Simulation summary

* bare molybdenum(110), reaction MoCl5 → MoCl4* + Cl* at a full inhibitor layer of diethyl sulfide (bound by Et2S → C2H5S* + C2H5*; 2.6 per nm²), less one molecule per cell,, 1.54 nm² slab cell, gas phase at 10 Pa: transition-state theory on rev-vdW-DF2//r²SCAN+rVV10 (remark: not checked against measurements; an unconfirmed saddle; its electronic state is in doubt; the inhibitors move aside, over an unknown barrier; the product can fall back, so it assumes a further step that takes 1 s; the reference layer relaxed to a lower form; with estimated vibrations) log10 of net reaction events per site per second at 250 °C, disregarding competing reactions 0.5, log10 of net reaction events per site per second at 400 °C, disregarding competing reactions 0.4, log10 of net reaction events per site per second at 550 °C, disregarding competing reactions 0.3
* InGaZnO₄ in a low-density amorphous state at 5.24 g/cm³, In atom (bonded to 5 O; 3.92 Å from the defect) at an O vacancy (charge +2; the missing O was bonded to 2 Ga and 1 Zn; nearest metals Zn at 2.3 Å, Ga at 2.5 Å, Ga at 2.7 Å, In at 3.3 Å and Ga at 3.8 Å): LAK on r²SCAN geometries (remark: such values missed their lab check, which had only other elements; a learned potential made the glass; includes a lasting rearrangement of the glass) ¹¹⁵In quadrupolar coupling constant C_Q 269 MHz
* NH3 adsorbed on chlorinated α-Al2O3(0001), with 5.1 terminal Cl and 5.1 bridging OH per nm², coverage 0.73 per nm², reacted: NH4 (with H from the surface, unbound): RPBE-D3//r²SCAN+rVV10 (remark: not checked against measurements; other products may be lower) reactive adsorption energy from the gas (negative if exothermic) -1.57 eV
* gaseous MoOCl3, name: trichlorooxomolybdenum: r²SCAN-D4//ωB97X-D3(BJ) (remark: not checked against measurements) vertical IP 8.67 eV, IE_ad 8.43 eV, EA (vertical) 2.30 eV, AEA 2.81 eV, vertical detachment energy of the anion 3.14 eV
* the reaction SiBrCH3* → CH3* + SiBr* on Si-terminated tetragonal WSi2(112): harmonic transition-state theory on optB88-vdW//rev-vdW-DF2 (remark: the same calculation in rev-vdW-DF2 missed its lab check on barriers; a much lower path may exist) log10(k_f/s⁻¹) at 200 °C -2.4, log10(k_f/s⁻¹) at 300 °C 0.2, log10(k_f/s⁻¹) at 400 °C 2.1, 300 °C reverse rate constant per site at unit coverages, log10(k/s⁻¹) -1.1
* tetragonal GeSi₃ (P-4m2), Cd_Si, chemically ordered alloy, 2g lattice site, coordination shell of 2 Si and 2 Ge with mean radius 2.38 Å: hybrid DFT (HSE06) (remark: a charge may not be stable; may be too deep; this method missed its lab check) transition level ε(-1/-2) measured from the VBM 0.74 eV, transition level ε(-1/-2) measured down from the CBM 0.18 eV
* amorphous SiO2 with 4.1 OH per nm², carrying the product of Ru(chd)(CO)3 → Ru(chd)(CO)2* + CO, reaction Ru(chd)(CO)2* + H2 → Ru(chd)(CO)(H2)* + CO (with the co-reactant's H-H bond parted), 1.45 nm² cell, gas at 10 Pa: transition-state theory on r²SCAN+rVV10 (remark: not checked against measurements; a higher saddle may lie on the way; one patch of a glass that a learned potential made; the precursor's own reaction is doubtful; the slab has a lower form) log10 of net reaction events per site per second at 150 °C, disregarding competing reactions -13.2, log10 of net reaction events per site per second at 250 °C, disregarding competing reactions -10.0, log10 of net reaction events per site per second at 350 °C, disregarding competing reactions -7.9, log10 of net reaction events per site per second at 450 °C, disregarding competing reactions -6.3
* In₂O₃ with an amorphous structure, In atom (neighbours O at 2.02, 2.08, 2.12, 2.20 and 2.24 Å; nearest metal In at 3.22 Å; 2.21 Å from the defect) at an O vacancy (charge +2; the missing O was bonded to 3 In; nearest metals In at 2.2 Å, In at 2.4 Å, In at 2.6 Å, In at 3.2 Å and In at 3.6 Å): HSE06 ΔSCF on r²SCAN geometries (remark: not checked against measurements; a learned potential made the glass; without the cell's charged background, about 0.2 eV higher per unit of positive charge) In 3d core-level binding energy shift relative to the In average in the defect-free film 0.20 eV
* isolated system of one neutral selenium atom and one neutral yttrium atom, spin-polarized (unrestricted), lowest state found: scalar-relativistic MP2 (remark: unlike r2SCAN's) 2M_S at R = 1.4 Å 1, 2M_S at R = 1.5 Å 1
* Si-I, Be_Si, defect charge of -2: DFT (PBEsol) shortest Be–Si distance around Be (×4) 2.19 Å, longitudinal force constant Φ_L(Be–Si) for the 4 Si atoms nearest to Be 6.0 eV/Å²
* an O vacancy near the interface of HfO2/SiO2 on Si(001), 1.1 Å into the amorphous HfO2 from interface 2, the first interface of SiO2 with HfO2, total charge 0, reaction: the O vacancy + H2 → 2 H on its cations: HISS (remark: one path at one site in one model; the H2 is bound to the site; a doubtful saddle; no saddle lies above both ends; not checked against measurements) saddle-point energy relative to the neutral site and H₂ at infinite separation 0.84 eV
* isolated Rh atom on defective free-standing ML GaSe (one V_Se, upper face), adsorbed from below: r²SCAN+rVV10 (remark: this method missed its lab check) z − z_mid, with z_mid the mid-plane of the sheet -2.99 Å